Computed values

A surface O atom (bonded to 3 Hf, and to Sn of the adsorbate; 1.3 Å below the adsorbate-free surface's top heavy atom) beside the adsorbed product of the step O-Sn(NMe2)3* + H2O → O-Sn(NMe2)2(OH)* + HNMe2 (earlier: Sn(NMe2)4 binds at O-H and loses NMe2 as HNMe2) on hydroxylated (-111) face of monoclinic-phase HfO2 bearing 2.3 terminal and 2.3 bridging OH groups per square nanometer (coverage 0.76 per nm²) was studied in PBEsol ΔSCF on r2SCAN+rVV10 geometries (remark: its lab check passed, but had no case like this; the product may have lower forms), where its O 1s core ionization energy (relative to the vacuum level of the surface with no adsorbate, calibrated using one experimental peak) equals 535.25 eV and its O 1s relative binding energy (substrate line set to zero) equals -0.10 eV.